Calculated properties

TaAu$_{5}$ [Amm2, #38] | BEEF-vdW | average DOS within approximately ±0.2 eV of the Fermi level: 0.446 states/eV per atom
SrCuRhSb$_{2}$ [P4/nmm, #129], (100) face, t$_{film}$ = 4.5 Å | r2SCAN meta-GGA | average DOS within approximately ±0.2 eV of the Fermi level: 0.446 states/eV per atom
Bi$_{2}$CuO$_{4}$ [I4/mmm, #139] | GGA-PBEsol | average DOS within approximately ±0.2 eV of the Fermi level: 0.317 states/eV per atom
Ti2MoGe2Si4, (001) film, about 13 Å thick (on the ordered crystal's own axes), with Sn for the outermost Si | HSE06 hybrid DFT | average DOS within approximately ±0.2 eV of the Fermi level: 0.233 states/eV per atom | degree of spin polarisation around E$_{F}$: -2.24 % | largest atomic spin magnetic moment: 1.109 μ_B
Pd$_{5}$Se [C2/m, #12], (010) face, t$_{film}$ = 8.7 Å | HSE06 hybrid DFT | average DOS within approximately ±0.2 eV of the Fermi level: 0.538 states/eV per atom
Y$_{3}$Au$_{2}$Ga [P4/mmm, #123], (110) face, t$_{film}$ = 10.0 Å | r2SCAN meta-GGA | average DOS within approximately ±0.2 eV of the Fermi level: 0.615 states/eV per atom
ordered Ba$_{0.5}$Sr$_{0.5}$CuSi [P$\bar{3}$m1, #164], (11$\bar{2}$0) face, t$_{film}$ = 6.1 Å | SG4 | average DOS within approximately ±0.2 eV of the Fermi level: 0.680 states/eV per atom
TaV$_{4}$Ga$_{3}$ [Immm, #71], (100) face, t$_{film}$ = 8.5 Å | GGA-PBEsol | average DOS within approximately ±0.2 eV of the Fermi level: 0.789 states/eV per atom
Y$_{4}$ScS$_{4}$ [I4/m, #87], (101) face, t$_{film}$ = 9.1 Å | HSE06 hybrid DFT | average DOS within approximately ±0.2 eV of the Fermi level: 0.494 states/eV per atom
ScZrTe [P4/nmm], (001) surface, 7.9 Å film | vdW-DF | average DOS within approximately ±0.2 eV of the Fermi level: 1.491 states/eV per atom
Sc$_{2}$InS [R3m, #160], (11$\bar{2}$0) face, t$_{film}$ = 3.5 Å | GGA-PBEsol | average DOS within approximately ±0.2 eV of the Fermi level: 1.081 states/eV per atom
ZrTa$_{2}$Nb$_{3}$ [P4/mmm, #123], (110) face, t$_{film}$ = 9.3 Å | HSEsol | average DOS within approximately ±0.2 eV of the Fermi level: 1.054 states/eV per atom
IrCoAl$_{2}$ [P4/mmm, #123], (110) face, t$_{film}$ = 10.3 Å | GGA-PBEsol | average DOS within approximately ±0.2 eV of the Fermi level: 0.469 states/eV per atom | largest atomic spin magnetic moment: 0.000 μ_B
YCu$_{4}$As$_{2}$ [P4$_{2}$/mnm, #136], (100) face, t$_{film}$ = 7.3 Å | rMS-RPBEl | average DOS within approximately ±0.2 eV of the Fermi level: 0.360 states/eV per atom
HfNi6Si6 [P6/mmm], (10-11) surface, 11.1 Å film | SOGGA | average DOS within approximately ±0.2 eV of the Fermi level: 0.591 states/eV per atom
Au$_{2}$AgSn$_{4}$ [R$\bar{3}$m, #166], (10$\bar{1}$1) face, t$_{film}$ = 3.9 Å | GGA-PBEsol | average DOS within approximately ±0.2 eV of the Fermi level: 0.541 states/eV per atom
CoAg$_{2}$Al$_{2}$ [R3m, #160], (11$\bar{2}$0) face, t$_{film}$ = 4.2 Å | r2SCAN meta-GGA | average DOS within approximately ±0.2 eV of the Fermi level: 0.474 states/eV per atom | degree of spin polarisation around E$_{F}$: 7.80 % | largest atomic spin magnetic moment: 2.023 μ_B
Po [R$\bar{3}$m, #166], (10$\bar{1}$0) face, t$_{film}$ = 12.4 Å | PBEsol+SOC | average DOS within approximately ±0.2 eV of the Fermi level: 0.495 states/eV per atom
Y$_{2}$RhSn [P2$_{1}$/m, #11], (100) face, t$_{film}$ = 17.4 Å | HSE06 hybrid DFT | average DOS within approximately ±0.2 eV of the Fermi level: 0.513 states/eV per atom
Y$_{5}$PtAu$_{4}$ [P4/mmm, #123], (101) face, t$_{film}$ = 3.5 Å | HSE06 hybrid DFT | average DOS within approximately ±0.2 eV of the Fermi level: 1.078 states/eV per atom
Ag$_{4}$CuAl$_{3}$ [P2/m, #10], (110) face, t$_{film}$ = 9.8 Å | N12 | average DOS within approximately ±0.2 eV of the Fermi level: 0.290 states/eV per atom
Mg$_{3}$La$_{4}$Ge [P4/mmm, #123], (110) face, t$_{film}$ = 5.6 Å | r2SCAN meta-GGA | average DOS within approximately ±0.2 eV of the Fermi level: 1.084 states/eV per atom
CoNi$_{2}$Cu [P4/mmm, #123] | r2SCAN meta-GGA | average DOS within approximately ±0.2 eV of the Fermi level: 0.711 states/eV per atom | average band velocity magnitude at E$_{F}$: 3.994 10⁵ m/s | degree of spin polarisation around E$_{F}$: -61.12 % | G$_{H}$: 85.45 GPa | E$_{VRH}$: 224.3 GPa | elastic stiffness c11: 351.4 GPa
Ti2Ru [I4/mmm] | GGA-PBEsol | average DOS within approximately ±0.2 eV of the Fermi level: 0.993 states/eV per atom | average band velocity magnitude at E$_{F}$: 3.002 10⁵ m/s
TaRhAl$_{2}$ [P4/mmm, #123], (110) face, t$_{film}$ = 8.3 Å | r2SCAN meta-GGA | average DOS within approximately ±0.2 eV of the Fermi level: 0.518 states/eV per atom
heazlewoodite-type Ni$_{3}$Se$_{2}$, (10$\bar{1}$0) face, t$_{film}$ = 10.3 Å | HSE06 hybrid DFT | average DOS within approximately ±0.2 eV of the Fermi level: 0.287 states/eV per atom
Hf$_{2}$Zr$_{2}$NbN$_{5}$ [I4mm, #107], (110) face, t$_{film}$ = 6.7 Å | HSE03 | average DOS within approximately ±0.2 eV of the Fermi level: 0.221 states/eV per atom
V$_{2}$MnPd$_{8}$, (100)-oriented slab, thickness ≈ 13 Å, indices referred to the ordered cell | GGA-PBEsol (remark: doubtful) | average DOS within approximately ±0.2 eV of the Fermi level: 0.965 states/eV per atom | degree of spin polarisation around E$_{F}$: 13.96 % | largest atomic spin magnetic moment: 3.896 μ_B
Sr$_{2}$Pd [I4/mcm, #140], (100) face, t$_{film}$ = 14.9 Å | HISS (remark: doubtful) | average DOS within approximately ±0.2 eV of the Fermi level: 0.358 states/eV per atom
LaIr$_{2}$GeP [P4/nmm, #129] | HISS+SOC | average DOS within approximately ±0.2 eV of the Fermi level: 0.300 states/eV per atom
LaIrSbO [P4/nmm, #129], (100) face, t$_{film}$ = 6.3 Å | DFT-LDA | average DOS within approximately ±0.2 eV of the Fermi level: 0.527 states/eV per atom
TiCoP [Pnma, #62], (001) face, t$_{film}$ = 10.2 Å | GGA-PBEsol | average DOS within approximately ±0.2 eV of the Fermi level: 0.794 states/eV per atom